compound & space group & system & theory & formation enthalpy [eV] \\
\hline
monoclinic Cu₂GaS₃ & Cc & neutral Cu vacancy defect, under copper-rich conditions & r2SCAN meta-GGA & 1.62 \\